{"compound": "Cs₃I₅Rb₂", "space_group": "C2/m", "method": "r²SCAN", "calculated lowest direct bandgap [eV]": 4.440}
{"compound": "Al₄AsGaP₄", "space_group": "Cm", "method": "HSEsol", "calculated lowest direct bandgap [eV]": 2.496}
{"compound": "As₂BaLi₄(101̄1)", "space_group": "R3̄m", "system": "11.4 Å thick", "method": "rev-vdW-DF2", "calculated lowest direct bandgap [eV]": 1.091}
{"compound": "Mg₂S₅Zn₃", "space_group": "I4̄m2", "method": "HSE", "calculated lowest direct bandgap [eV]": 3.653}
{"compound": "Bi2S2Se", "space_group": "Immm", "method": "HISS", "calculated lowest direct bandgap [eV]": 1.668}
{"compound": "GeSbTe₃", "space_group": "R3̄", "method": "r2SCAN+D3(BJ)", "calculated lowest direct bandgap [eV]": 0.388}
{"compound": "Br₆CaPb₂", "space_group": "C2/m", "system": "2D slab, thickness 1 layer", "method": "r2SCAN+rVV10", "calculated lowest direct bandgap [eV]": 3.737}
{"compound": "Ag₂BGaS₄", "space_group": "I4̄", "method": "HISS", "calculated lowest direct bandgap [eV]": 3.510, "hole effective mass mh* harmonically averaged over directions [mₑ]": 0.808}
{"compound": "AsInTeZn(112̄0)", "space_group": "R3m", "system": "6.4 Å thick", "method": "HSE", "calculated lowest direct bandgap [eV]": 1.434}
{"compound": "Na₂PS₄Tl", "space_group": "I4̄2m", "method": "HSE", "calculated lowest direct bandgap [eV]": 3.884}
{"compound": "Cu₄S₄Zr", "space_group": "I4̄2m", "method": "MS0", "calculated lowest direct bandgap [eV]": 1.947}
{"compound": "AuCl₆Cs₂Cu(100)", "space_group": "I4/mmm", "system": "3.6 Å thick", "method": "HSE", "calculated lowest direct bandgap [eV]": 1.857}
{"compound": "Cd₄SSe₄Zn", "space_group": "R3m", "method": "HSE", "calculated lowest direct bandgap [eV]": 1.556}
{"compound": "PdSe₄Sn", "space_group": "C2/m", "system": "2D slab, thickness 1 layer", "method": "HSE06+D3", "calculated lowest direct bandgap [eV]": 1.306}
{"compound": "Cl₂CsCu₂I(100)", "space_group": "P2₁/m", "system": "14.1 Å thick", "method": "HSE", "calculated lowest direct bandgap [eV]": 3.488}
{"compound": "F₄GeMg", "space_group": "P1", "system": "2D slab, 2-layer", "method": "HSE", "calculated lowest direct bandgap [eV]": 5.863}
{"compound": "KPSe₅Ti(001)", "space_group": "C2/m", "system": "13.1 Å thick", "method": "LDA", "calculated lowest direct bandgap [eV]": 0.954}
{"compound": "InAlTe2", "space_group": "R3m", "system": "(11-20) surface, 8.1 Å film", "method": "GGA-PBEsol", "calculated lowest direct bandgap [eV]": 0.778}
{"compound": "INbO₂", "space_group": "Pnma", "system": "2D slab, thickness 1 layer", "method": "HSE06+D3(BJ)", "calculated lowest direct bandgap [eV]": 1.935}
{"compound": "BeCl₃Rb(010)", "space_group": "Cmc2₁", "system": "20.6 Å thick", "method": "r²SCAN", "calculated lowest direct bandgap [eV]": 5.952}
{"compound": "calcium stannate", "space_group": "Pnma", "method": "LDA", "calculated lowest direct bandgap [eV]": 2.590}
{"compound": "strontium molybdate(100)", "space_group": "Cmcm", "system": "11.4 Å thick", "method": "HSE", "calculated lowest direct bandgap [eV]": 5.694}
{"compound": "AuCs₂H₅", "space_group": "I4mm", "method": "HSE", "calculated lowest direct bandgap [eV]": 2.327}
{"compound": "Cd₃Mg₂S₄Se(112̄0)", "space_group": "R3m", "system": "4.1 Å thick", "method": "HSE12s", "calculated lowest direct bandgap [eV]": 3.297}